interstitial H in amorphous InGaZnO4, 168-atom sample no. 7
functional: HSE06 (relaxed in HSE06) + transition-state theory with r2SCAN prefactors
remark: a learned potential made the glass; the activation energy is too high, to judge by measurements
activation energy for defect diffusion (charge +1, 100–400 °C): 1.20 eV
log10 of the Arrhenius prefactor of the diffusivity in cm²/s for charge +1 between 100 and 400 °C: -1.1